DFT results

## Hf2TaGe6 (C222)
PBEsol results
V/N: 16.7 Å3/atom

## Al$_{5}$Rh (I4/mcm)
r²SCAN+SOC results
density of states N(E) averaged over approximately E$_{F}$ ± 0.4 eV: 0.289 states/eV per atom

## AlIn$_{2}$Sb$_{3}$ (Pmmn), neutral In vacancy defect (site 2 of 2), 24-atom simulation cell
HSE06 results
density of states N(E) averaged over approximately E$_{F}$ ± 0.4 eV: 0.325 states/eV per atom

## MgRuGa, (100) film, about 10 Å thick (on the ordered crystal's own axes)
HISS results
electron work function: 4.27 eV

## SnPt$_{6}$Nb (P4/mmm), neutral Pt vacancy defect (next to 4 Nb and 8 Pt), 32-atom simulation cell
r2SCAN results
mean outward relaxation of the nearest neighbours around the defect: -0.071 Å
max. displacement of host atoms: 0.080 Å

## Ag$_{3}$NO$_{3}$Se (R3c), P substitutional on N, site fraction 1/4
r²SCAN+D3(BJ)-ATM results
computed largest E$_{g}$ near the Fermi energy: 0.907 eV
computed energy gap between occupied and unoccupied states: 0.907 eV

## Al$_{3}$NiLu$_{2}$LaGe$_{2}$ (Amm2)
PET-OMat-S (machine-learned potential) results
Hill shear modulus: 55.22 GPa
polycrystalline Young's modulus (Hill): 135.6 GPa
highest Gamma-point phonon wavenumber of the calculated cell: 320.1 1/cm
mixing energy relative to Lu$_{3}$NiAl$_{3}$Ge$_{2}$ and La$_{3}$NiAl$_{3}$Ge$_{2}$ in the P-62m structure: 11.82 meV/atom
Poisson's ratio (Voigt–Reuss–Hill average): 0.227
v$_{L}$ (polycrystal): 4.651 km s⁻¹

## Cu$_{19}$Ag (P-1), Ni substitutional on Cu (site 9 of 10), site fraction 1/38
PET-OMat-S (machine-learned potential) results
substitutional energy: 0.00 eV

## CuO (P4$_{2}$/mmc), vanadium substitutional on Cu, site fraction 1/16
HISS results
M$_{tot}$ per cell: 2 μ_B
largest local spin magnetic moment μ$_{spin}$: 1.960 μ_B

## Hg$_{2}$Mg$_{2}$CsAs$_{3}$ (Pmmm)
PBEsol results
V/N: 26.5 Å3/atom

## MnGa2S2Se2 (P1)
HSE06 results
a-axis length: 5.620 Å
lattice constant b: 5.650 Å
c-axis lattice parameter: 6.556 Å

## Pt$_{3}$S$_{2}$Te$_{2}$Se$_{2}$, 2D sheet
AM05 results
remark: doubtful: it includes the strain energy of another functional's geometry
ΔE$_{mix}$ vs. isostructural 2D Pt$_{3}$S$_{2}$Se$_{4}$ and 2D Pt$_{3}$S$_{2}$Te$_{4}$: 4.545 meV/atom